DFT results

TPSS predicts that cubic rubidium borohydride (F-43m) has a theoretical smallest direct gap of 6.787 eV.
HSE06 gives In4MgAgLa (P4/mmm) a density of states within about 0.2 eV of the Fermi level of 0.390 states/eV per atom.
r2SCAN predicts that CdTi2N (Cmcm) (in the unit cell of Zr2CdN) has a density of states within about 0.2 eV of the Fermi level of 0.731 states/eV per atom.
SOGGA predicts that Ru2MoNb3 (Cmmm) (-1.5% equibiaxial strain in (001)) has a volume of 15 Å³ per atom.
LDA predicts that CsKO (P4/nmm) has a volume of 25 Å³ per atom.
r2SCAN gives CdScCsBr6 (P312) a volume of 39 Å³ per atom.
PBEsol predicts that Ga3Pd2Sc3Si (P-62m) has a shear modulus (Hill average) of 56.03 GPa, a Young's modulus (Hill average) of 144.1 GPa, an elastic constant C11 of 203.3 GPa, an elastic constant C12 of 74.52 GPa, an elastic constant C13 of 78.27 GPa and an elastic constant C33 of 149.4 GPa.
HSE06 gives Zr4N3 (R-3m) an energy of formation of -1.6 eV per atom.